Simulation summary

Task: estimate the r²SCAN+U result for tavorite-type Fe(SO4)(OH) (space group C2/c).
Answer: density of states effective mass for electrons 14 m0, conduction band effective density of states Nc at 300 K 1.3e+21 per cm³, energy difference from the first conduction band to the next with the same spin 0.00 eV, hole effective mass mp* 2.8 m0, density-of-states mass md* for holes 5.2 m0 and VB effective density of states at 300 K 2.9e+20 per cm³

Task: estimate the r2SCAN meta-GGA result for Ca3P4 (space group Fdd2).
Answer: density of states effective mass for electrons 1.6 m0, conduction band effective density of states Nc at 300 K 5.3e+19 per cm³, energy separation to the next conduction band 0.00 eV, hole effective mass mp* 1.9 m0, density-of-states mass md* for holes 4.0 m0 and VB effective density of states at 300 K 2e+20 per cm³